DFT results

Task: estimate the r²SCAN+rVV10 result for MoO2Cl2 adsorbed on a full inhibitor layer of hexanethiol (bound by HexSH → C6H13S* + ½ H2; 5.6 per nm²) on pristine TiN(100) (1.78 nm² cell) (remark: its electronic state is in doubt).
Answer: closest Mo···H contact, Mo of the molecule to H of an inhibitor 2.96 Å, z(Mo, precursor) − z(top heavy atom, undisturbed layer) 3.1 Å and Bader charge of the adsorbate -0.19 e

Q: What does HSE06-D3(BJ)//r²SCAN+rVV10 give for the etch step (*O)2SiF2 + CF4(g) → (*O)SiF3 + *OCF3 (CF4 breaking the Si-O back bond; once the site has reacted with 1 HF) on hydroxylated (101) face of α-cristobalite (SiO$_2$) bearing 4.9 Q³ silanols per nm² (1.63 nm² cell)?
A: The theoretical gap between the highest occupied and lowest unoccupied levels of the thin slab before reaction, including surface states is 7.72 eV, the E$_{HOMO}$ (slab, before reaction, vs. vacuum) is -9.16 eV, the slab LUMO energy vs. vacuum before the reaction step is -1.44 eV, the theoretical band gap of the thin slab at the transition state, including surface states is 3.43 eV and the theoretical bandgap of the thin slab with surface states in the adsorbed-product configuration is 7.67 eV.

Task: estimate the rev-vdW-DF2 result for an ordered monolayer of the phosphonic acid C10H6F17O3P (R-PO(OH)2 → RPO3H* + H*, R = 1H,1H,2H,2H-perfluorodecyl, H* on a surface anion) on pristine α-Al$_2$O$_3$(0001) (3.41 molecules per nm², 2 per cell) (remark: protons moved, so the layer isn't quite the equation's product; includes a rearrangement of the surface).
Answer: number of gauche defects in the chains 0 per cell, average number of bonds to the surface 3 per molecule and avg. bond length, adsorbate O to substrate Al 1.89 Å

Q: What does CCSD(T)//ωB97X-D3(BJ) give for the gas-phase dissociative electron attachment e⁻ + BeCl2 → BeCl + Cl⁻ (remark: not checked against measurements)?
A: The thermodynamic energy threshold E$_{thr}$ at 0 K is 2.05 eV.

Q: What does LAK on r²SCAN geometries give for a Zn atom (neighbours O at 1.93, 1.94 and 2.23 Å; nearest metal Zn at 2.61 Å; 1.74 Å from the defect) with the most spin in its sphere at an O vacancy (charge +1; the missing O was bonded to 1 In, 1 Ga and 2 Zn; nearest metals Zn at 1.7 Å, Zn at 2.0 Å, In at 2.3 Å, Ga at 2.9 Å and Ga at 3.7 Å) in amorphous In-Ga-Zn oxide (In:Ga:Zn = 1:1:2) (remark: not checked against measurements; a learned potential made the glass; the isotropic part lacks core polarization; this form is never the stable one in HSE06)?
A: The isotropic ⁶⁷Zn hyperfine coupling constant is 362 MHz, the principal value of A(⁶⁷Zn) with the smallest magnitude is 349 MHz, the principal ⁶⁷Zn HFCC (middle in magnitude) is 353 MHz and the largest-magnitude ⁶⁷Zn A-tensor principal component is 385 MHz.

Task: estimate the GGA-PBEsol result for the band of the N-H stretch of hydrogen-bonded NH2 bonded to two Si (the higher in wavenumber of 2 such; one mode per cell) at the reacting site before the step N-MoF5* + NH3 → N-MoF4(NH2)* + HF (earlier: MoF6 binds at N-H and loses F as HF; one surface proton had also moved) on β-Si3N4(0001) with 6.0 NH2 and 6.0 NH per nm² (1.5 nm² cell) (remark: not checked against measurements; rough, from few k-points).
Answer: total in-plane IR intensity per cell (both components added) 920 km/mol

Task: estimate the r²SCAN+rVV10//rev-vdW-DF2 result for C$_6$H$_6$* on Si-terminated tetragonal WSi$_2$(112) (1.24 nm² cell) (remark: not checked against measurements).
Answer: average adsorption energy per adsorbate at a coverage of 0.8 nm⁻² (negative if bound) -1.11 eV and average adsorption energy per adsorbate at a coverage of 1.6 nm⁻² (negative if bound) -0.99 eV

Q: What does B2GP-PLYP-D3(BJ)//ωB97X-D3(BJ) give for gaseous Co(PF3)2 (name: bis(trifluorophosphine)cobalt) (remark: not checked against measurements; the double hybrid and the other functionals disagree; spin-contaminated; an electronic state is unsure)?
A: The VIE is 6.78 eV, the adiabatic ionization energy (AIE) is 5.87 eV and the electron affinity (vertical) is 1.70 eV.